DFT results

Crystal, System, Method, Remark, Result
"free-standing HfO₂ slab (parent phase: cubic Fm-3m, orientation: (111), cation layers: 3)", "bare, held to its symmetry", r2SCAN+rVV10, not checked against measurements; keeps its phase only while its symmetry is held, mean bond length of O bound to 3 cations (at the surface) 2.20 Å; mean Bader charge of O bound to 3 cations (at the surface) -1.35 e; mean bond length of O bound to 4 cations (at the surface) 2.17 Å; mean Bader charge of O bound to 4 cations (at the surface) -1.35 e
dissociative electron attachment to gas-phase SiF₂Br yielding SiF₂⁻ + Br, -, ωB97M-V//ωB97X-D3(BJ), not checked against measurements, thermochemical threshold energy at 0 K 1.49 eV
adsorbed ScBr on Al/Sc-terminated Al₃Sc(111), -, r2SCAN+rVV10//rev-vdW-DF2, the same calculation in rev-vdW-DF2 missed its lab check, "formation energy (against Sc(s), HBr(g) and H2(g)) -2.56 eV"
"(2×1)-reconstructed Si(100) surface with one Si–NH₂ and one Si–H per dimer, all Si–NH₂ on the same side of the row", "surface N atom (bonded to 2 H and Si, and to Hf of the adsorbate; 0.1 Å below the adsorbate-free surface's top heavy atom) beside the adsorbed product of the step N-H* + Hf(NEtMe)4 → N-Hf(NEtMe)3* + HNEtMe, coverage 0.85 per nm²", PBEsol ΔSCF on r2SCAN+rVV10 geometries, "its lab check passed, but had no case like this; the product may have lower forms", "core-level N 1s binding energy (from the vacuum level of the adsorbate-free surface, calibrated to one measured line) 402.94 eV"